First-principles data

PET-MAD-S 1.6 (machine-learned potential) predicts that the (11-20) surface of C2Si (P3m1) (4.4 Å film) has a surface energy γ of 2.28 J/m^2.

PET-OMat-S (machine-learned potential) gives the (010) surface of NiCu2 (Immm) (3.6 Å film) a surface energy γ of 1.86 J/m^2.

DFT (PBE) gives the (001) surface plane of W2Re (Fmmm) (d_slab = 19.9 Å) (remark: doubtful: it includes the strain energy of another functional's geometry) a surface energy γ of 3.31 J/m^2.

SevenNet-0 (machine-learned potential) predicts that the (10-10) surface plane of Nb2AlC MAX phase (P63/mmc) (d_slab = 13.5 Å) has a surface energy γ of 2.65 J/m^2.

PET-MAD-S 1.6 (machine-learned potential) predicts that the (10-10) surface of hcp Ru (P63/mmc) (14.1 Å film) has a surface energy γ of 3.04 J/m^2.

SCAN predicts that the (001) surface of NaSbO2 (C2/c) (8.7 Å film) (remark: doubtful: it includes the strain energy of another functional's geometry) has a surface energy γ of 0.47 J/m^2.

MACE-MPA-0 (machine-learned potential) gives the (11-20) surface plane of MgZnO2 (P3m1) (d_slab = 8.2 Å) a surface energy γ of 1.14 J/m^2.

DFT (PBEsol) predicts that the (11-20) surface plane of ScInO3 (R3c) (d_slab = 5.4 Å) has a surface energy γ of 1.38 J/m^2.

rigid-ion Morse (force field) gives the (010) surface of monoclinic ZrO2 (P21/c) (5.2 Å film) a surface energy γ of 3.77 J/m^2. In the lab, ZrO2 (monoclinic, P21/c) shows a mean surface energy of 2.9 J/m² (surface enthalpy, hydrated surface, averaged over facets, calorimetry on nanoparticles).

DFT (r2SCAN) predicts that the (010) surface plane of TaNbAsP (Imm2) (d_slab = 3.4 Å) (remark: doubtful: it includes the strain energy of another functional's geometry) has a surface energy γ of 1.87 J/m^2.

MACE-MPA-0 (machine-learned potential) predicts that the (001) surface plane of LuAgSe2 (P212121) (d_slab = 13.4 Å) has a surface energy γ of 0.44 J/m^2.

SevenNet-l3i5 (machine-learned potential) gives the (110) surface of NiO (Fm-3m) (7.4 Å film) (remark: not the ground state) a surface energy γ of 2.04 J/m^2.